a (100)-oriented CaCoSb2 surface (space group P4/nmm, #129) (8.5 Å slab) was studied in PET-OMat-S (machine-learned potential), where its surface energy equals 0.55 J/m2.

Within AM05, the (110) surface of Ti3Ni2 (space group P4/mmm) (4.2 Å film) (remark: doubtful: it includes the strain energy of another functional's geometry) is found to have a surface energy of 2.01 J/m2.

Within SevenNet-l3i5 (machine-learned potential), a (010)-oriented Cd2Zn3S5 surface (space group Cm, #8) (5.8 Å slab) is found to have a surface energy of 0.41 J/m2.

a (0001)-oriented VW8Mo4 surface (space group R-3m, #166) (11.7 Å slab) was studied in PET-OMat-S (machine-learned potential), where its surface energy equals 3.21 J/m2.

Within GGA-PBEsol, a (010)-oriented SrAu2SnS4 surface (space group I222, #23) (19.0 Å slab) is found to have a surface energy of 0.34 J/m2.

a (100)-oriented BaCdAsF surface (space group P4/nmm, #129) (8.8 Å slab) was studied in WC (remark: doubtful: it includes the strain energy of another functional's geometry), where its surface energy equals 0.75 J/m2.

a (11-20)-oriented InAl3As2Sb2 surface (space group R3m, #160) (6.4 Å slab) was studied in MACE-MPA-0+D3(BJ) (machine-learned potential), where its surface energy equals 0.69 J/m2.

Within r2SCAN+D3(BJ), a (010)-oriented CdZn3Se2Te2 surface (space group Cm, #8) (8.4 Å slab) is found to have a surface energy of 0.41 J/m2.

The (001) surface of HfCoSi2 (space group Cmcm) (5.8 Å film) was studied in HSE (remark: doubtful: it includes the strain energy of another functional's geometry), where its surface energy equals 1.83 J/m2.

Within r2SCAN+SOC, a (101)-oriented CuAl2Se4 surface (space group I-42m, #121) (4.8 Å slab) (remark: doubtful: it includes the strain energy of another functional's geometry) is found to have a surface energy of 0.51 J/m2.

Within r2SCAN+SOC, a (110)-oriented CaYCu2Ga4 surface (space group Amm2, #38) (8.9 Å slab) (remark: doubtful: it includes the strain energy of another functional's geometry) is found to have a surface energy of 1.31 J/m2.

The (100) surface of CoSn2 (cobalt distannide) (space group I4/mcm, #140) (9.4 Å slab) was studied in r²SCAN, where its surface energy equals 0.84 J/m2.

Within r²SCAN, a (010)-oriented FeBi2F8 surface (space group C2/m, #12) (11.0 Å slab) is found to have a surface energy of 0.42 J/m2.

Within r2SCAN+D3(BJ)-ATM, the (001) surface of BaTiO3 (barium titanium oxide) (space group C2/m, #12) (18.1 Å slab) is found to have a surface energy of 0.85 J/m2.

Within vdW-DF2, a (101)-oriented SrNi2Ge2 surface (space group I4/mmm, #139) (11.5 Å slab) (remark: doubtful: it includes the strain energy of another functional's geometry) is found to have a surface energy of 0.74 J/m2.

a (100)-oriented Au2PdSn surface (space group I-4m2, #119) (8.2 Å slab) was studied in HSE12s (remark: doubtful: it includes the strain energy of another functional's geometry), where its surface energy equals 0.93 J/m2.